Simulation summary

CTaV (P3m1) by WC (remark: doubtful: it includes the strain energy of another functional's geometry) -> formation energy -0.58 eV per atom